Formula, Symmetry, System, Theory, Remark, Result
zinc-blende SiGe, F-43m, "C on Si's site next to interstitial H, an ordered alloy, charge 0, spin 1/2, about C3v symmetry", PBEsol on HSE06 geometries, -, total spin population on the C atoms 0.05 electrons; total spin population on the Ge atoms 0.57 electrons; total spin population on the H atoms 0.10 electrons; total spin population on the Si atoms 0.28 electrons
SiGe (F-43m) with Tl on 3.12% of the Ge sites (7.3×10²⁰ cm⁻³), -, "ordered alloy, periodic array of neutral dopants, at the undoped r2SCAN lattice, site symmetry -43m", r²SCAN, not checked against measurements, mean nearest-neighbour distance of thallium 2.528 angstrom; Tl off-centering distance 0.00 angstrom; average bond length of the replaced host atom before doping 2.402 angstrom
CH2CCCHCH2CHC* → CCHCH2CHC* + CH2C* on Ir(111), -, -, harmonic transition-state theory on rev-vdW-DF2, this method missed its lab check on barriers, "log10 of the rate constant of the forward reaction in s⁻¹ at 200 °C 5.2; log10 of the rate constant of the forward reaction in s⁻¹ at 300 °C 6.6; log10 of the rate constant of the forward reaction in s⁻¹ at 400 °C 7.7; log10 of the reverse rate constant in s⁻¹ at 300 °C, per site at unit coverages -2.1"
α-cristobalite SiO2(101) with 4.9 single silanols per nm², -, "etch step (*O)3SiCl + H2O(g) → (*O)2SiCl(OH) + *OH (H2O breaking the Si-O back bond), 1.63 nm² cell", HSE06-D3(BJ)//r2SCAN+rVV10 with a ωB97M-V cluster correction, not checked against measurements, energy of adsorption before reaction (negative = favourable) -0.62 eV; energy change on forming the product from the separated reactants 0.00 eV
clean W(100) surface, -, "one impact of a neutral 8 eV He atom, normally incident, aimed 0.55 Å from a top-layer W atom and 1.49 Å from one 1.5 Å deep, substrate temperature 0 K, depths relative to the highest substrate atom, negative above it", r2SCAN molecular dynamics, "one trajectory, not a mean", depth of the projectile at t = 0.7 fs -3.47 angstrom; depth of the projectile at t = 4 fs -2.82 angstrom; depth of the projectile at t = 7.3 fs -2.17 angstrom; depth of the projectile at t = 10.7 fs -1.52 angstrom; depth of the projectile at t = 14.4 fs -1.08 angstrom; depth of the projectile at t = 16.5 fs -1.17 angstrom
polar Pca2₁ ZrO2 with cation-site Ta and anion-site N fractions of 6.25% and 3.12% respectively, -, "σ = 0, Zr30Ta2O62N2 SQS (one configuration), monodomain, direction 1 = longest axis, direction 3 = +P defined from the fluorite structure", DFT-LDA, not checked against measurements, C44 87 GPa; C55 93 GPa; C66 130 GPa
C15 Au2Na, -, cell and coordinates from the r²SCAN meta-GGA, LAK + Boltzmann transport with a constant relaxation time, the same calculation in r2SCAN missed its lab check on Hall coefficients for a constant mean free path, initial slope dρ_H/dB of the ordinary Hall resistivity at 295 K (negative if electron-like) -0.571 ×10⁻¹⁰ m³/C
reaction SrS⁺(g) → Sr(g) + S⁺(g), -, -, ωB97M-V//ωB97X-D3(BJ), not checked against measurements, fragmentation energy at 0 K 7.48 eV
the gas-phase dissociative ionization e⁻ + GeH2FCl → GeH2F + Cl⁺ + 2 e⁻, -, -, CCSD(T)//ωB97X-D3(BJ), not checked against measurements, reaction threshold energy from thermochemistry at 0 K 17.11 eV
monoclinic HfO2, P21/c, "Sn on Hf's site, net spin 1 μB at charge -1 and 0 μB at charge -2", DD-r2SCAN + one-dimensional multiphonon theory with HSE06 coupling, "one charge is never the lowest (negative U); such values missed their lab check badly, and real capture can be far faster", "direct multiphonon electron capture cross-section at 300 K, charge state -1 4.9e-17 cm²"
"Sc- and Ta-codoped o-Hf0.5Zr0.5O2 (Pca2₁), Sc at 12.5% and Ta at 12.5% of the cation sublattice", -, "σ = 0, Hf12Zr12Sc4Ta4O64 SQS (one configuration), monodomain, direction 1 = longest axis, direction 3 = +P defined from the fluorite structure", DFT-LDA, not checked against measurements, "piezo coefficient d33 -2.8 pm/V; piezo coefficient d31 -1.9 pm/V; piezo coefficient d32 -2.2 pm/V; piezo coefficient d15 -2.5 pm/V; piezo coefficient d24 7.9 pm/V; piezoelectric strain coefficient d33,f of a laterally clamped film, along c -4.14 pm/V"
cubic titanium(III) nitride, #225, "interstitial H (H_{i}) diffusion, without tunneling correction, p(H2) = 1 bar, dilute limit assumed, compound formation ignored", RPBE + harmonic transition-state theory on rescaled r2SCAN geometries and vibrations, not checked against measurements, log₁₀ of the permeability Φ (atoms m⁻¹ s⁻¹) at 100 °C -18.8; log₁₀ of the permeability Φ (atoms m⁻¹ s⁻¹) at 400 °C -1.8; log₁₀ of the permeability Φ (atoms m⁻¹ s⁻¹) at 800 °C 6.0
3.12 cat.% Y + 3.12 cat.% Sc co-doped tetragonal Hf0.5Zr0.5O2 (P42/nmc) with compensating O vacancies on 1.56% of O sites, -, "unstressed, disorder represented by a single Hf15Zr15YScO63 quasirandom cell", DFT-LDA, the same calculation in r2SCAN+rVV10 missed its lab check, average clamped static dielectric constant 41.1; smallest principal value of εr^S (static) 20.8; second-largest principal static permittivity at constant strain 49.3; highest principal static k value at fixed strain 53.1
gaseous TiI, -, name: titanium monoiodide, B2GP-PLYP-D3(BJ)//ωB97X-D3(BJ), not checked against measurements, IE_ad 6.75 eV; adiabatic electron affinity 1.28 eV
O* on Al-terminated Al3Ta(110), -, "O adlayer at 10.0 at./nm² (7 at./cell), energetically preferred site of the most weakly held atom, rest of the layer still on the surface", rev-vdW-DF2, "metastable, as a structure with one of the layer's atoms under the surface lies lower", "ν_min(O) (lowest of 3 modes, fixed host) 370 1/cm; middle of the three vibrational frequencies of O (host atoms fixed) 486 1/cm; wavenumber ν̃ of the highest of three localised oxygen vibrations in a static lattice 629 1/cm"
the gas-phase dissociative ionization e⁻ + MoBr2 → MoBr⁺ + Br + 2 e⁻, -, -, ωB97M-V//ωB97X-D3(BJ), not checked against measurements, reaction threshold energy from thermochemistry at 0 K 11.17 eV